Computed values

Crystal & Space group & Case & Functional & Remark & Result \\
\hline
Rh2RuAl4 & R3m & - & r2SCAN+rVV10 & doubtful: the average over energy may be far from the value at the Fermi level itself, and can even change the other way & density of states within about 0.2 eV of the Fermi energy 0.579 states/eV per atom \\
Nb-Fe compound NbFe2 & Fd-3m & - & r2SCAN+rVV10 & - & density of states within about 0.2 eV of the Fermi energy 1.146 states/eV per atom; spin polarization around the Fermi energy 31.75 %; maximum spin magnetic moment on a single atom 2.166 μB \\
Fe7Al & I4/mmm & +3.6% biaxial strain in the (001) plane & HSE06 hybrid DFT & - & density of states within about 0.2 eV of the Fermi energy 0.470 states/eV per atom; spin polarization around the Fermi energy -48.85 %; maximum spin magnetic moment on a single atom 2.921 μB \\
NbRb2Br2I4 & C2/m & - & DFT (PBEsol) & - & density of states within about 0.2 eV of the Fermi energy 0.980 states/eV per atom \\
tantalum disilicide & Cmcm & - & r2SCAN+rVV10 & - & density of states within about 0.2 eV of the Fermi energy 0.368 states/eV per atom \\
Zr-Ru-Pt compound Zr3Ru2Pt & P4/mmm & - & HSE06 hybrid DFT & doubtful & density of states within about 0.2 eV of the Fermi energy 0.465 states/eV per atom \\
ScSiGe & Cmcm & on the lattice of ScAlGe & r2SCAN+rVV10 & - & density of states within about 0.2 eV of the Fermi energy 0.361 states/eV per atom \\
Pt2B & Pnnm & at 8 GPa & DFT (PBEsol) & - & density of states within about 0.2 eV of the Fermi energy 0.248 states/eV per atom \\
Mg-Rh-Al compound Mg2RhAl3 & R-3m & at 15 GPa & HSE06 hybrid DFT & - & density of states within about 0.2 eV of the Fermi energy 0.250 states/eV per atom \\
Pt6In & R-3 & - & HSE06 hybrid DFT & - & density of states within about 0.2 eV of the Fermi energy 0.543 states/eV per atom \\
Ta-Mo-Ru-Co compound TaMoRuCo5 & Pmm2 & - & DFT (PBEsol) & - & density of states within about 0.2 eV of the Fermi energy 0.894 states/eV per atom \\
Cd2AlO4 & I4/mmm & - & DFT-LDA & - & density of states within about 0.2 eV of the Fermi energy 0.926 states/eV per atom \\
Ti-Mn-Al compound TiMn4Al & F-43m & - & DFT-LDA & - & density of states within about 0.2 eV of the Fermi energy 1.324 states/eV per atom \\
ZrFe2B4 (zirconium iron boride) & Immm & - & DFT (PBEsol) & - & density of states within about 0.2 eV of the Fermi energy 0.642 states/eV per atom; spin polarization around the Fermi energy -61.08 %; maximum spin magnetic moment on a single atom 1.189 μB \\
LaPtSi2 & Cmcm & - & WC & - & density of states within about 0.2 eV of the Fermi energy 0.361 states/eV per atom \\
MnFe3PtNi & Pmm2 & at 7.5 GPa & DFT (PBEsol) & doubtful & density of states within about 0.2 eV of the Fermi energy 0.974 states/eV per atom; spin polarization around the Fermi energy -11.14 %; maximum spin magnetic moment on a single atom 2.541 μB \\